Computed values

Calculations on Cu₂SiTe₃ [Cm, #8] with PBEsol+D3(BJ) yield a mean density of states in a window of roughly ±0.4 eV centred on EF of 0.187 states/eV per atom. With r2SCAN+D3(BJ), we obtain for a Mg-for-Ti substitution in 1T-titanium diselenide (1 out of 9) a mean density of states in a window of roughly ±0.4 eV centred on EF of 0.260 states/eV per atom. Calculations on AlPt₆Hf [P4/mmm, #123] with r²SCAN yield a mean density of states in a window of roughly ±0.4 eV centred on EF of 0.460 states/eV per atom. With r²SCAN, we obtain for a Pb-for-vanadium substitution in Cr3Si-type V₃Ge (1 out of 24) a mean density of states in a window of roughly ±0.4 eV centred on EF of 0.855 states/eV per atom.